[transition-state theory on rev-vdW-DF2//r²SCAN+rVV10] amorphous SiO₂ with 4.1 OH/nm², (cyclopentadienyl)tris(dimethylamido)hafnium adsorbed on a full inhibitor layer of octylphosphonic acid (bound by OctPO3H2 + OH* → PC8H18O3* + H2O; 4.1 per nm²), less one molecule per cell,, supercell area of 1.45 nm² (remark: not checked against measurements; one patch of a glass that a learned potential made; the reference layer relaxed to a lower form; the slab has a lower form; with estimated vibrations): Arrhenius desorption activation energy of the intact molecule at 250 °C = 0.67 eV, log10 of the rate constant for non-dissociative desorption in s⁻¹ at 150 °C = 11.1, log10 of the rate constant for non-dissociative desorption in s⁻¹ at 250 °C = 12.7
[transition-state theory on optB88-vdW//r²SCAN+rVV10] pristine Cu(110), reaction [C6H6N]* + HfCl4 → Cl* + [C6H6N]HfCl3* at a full inhibitor layer of aniline (bound by aniline → C6H6N* + ½ H2; 3.7 per nm²), A = 1.08 nm², P = 10 Pa (remark: not checked against measurements; the product can fall back, so it assumes a further step that takes 1 s; the top may be a constrained point on the way into the layer; with estimated vibrations): common logarithm of the net per-site reaction rate in s⁻¹ at 150 °C, competition from other reactions ignored = -5.3, common logarithm of the net per-site reaction rate in s⁻¹ at 250 °C, competition from other reactions ignored = -6.6, common logarithm of the net per-site reaction rate in s⁻¹ at 350 °C, competition from other reactions ignored = -7.5